First-principles data

LAK + Boltzmann transport with a constant relaxation time run on B12Y [Fm-3m], geometry optimized at the r²SCAN level (remark: the same calculation in r2SCAN missed its lab check on Hall coefficients for a constant mean free path) finished: low-field ordinary Hall constant at 295 K (positive if hole-like) = -4.53 ×10⁻¹⁰ m³/C
LAK + Boltzmann transport with a constant relaxation time run on Au2Sn2Sr [P4/nmm], geometry optimized at the r²SCAN level (remark: the same calculation in r2SCAN missed its lab check on Hall coefficients for a constant mean free path) finished: ordinary Hall coefficient for B ∥ a and ωcτ ≪ 1 at 295 K (RH < 0 for electrons) = 5.74 ×10⁻¹⁰ m³/C, ordinary part of the weak-field Hall coefficient at 295 K for H//c (RH < 0 if electron-like) = -1.51 ×10⁻¹⁰ m³/C, ordinary Hall effect (OHE) coefficient averaged over orientations at 295 K (weak field, negative for electrons) = 3.33 ×10⁻¹⁰ m³/C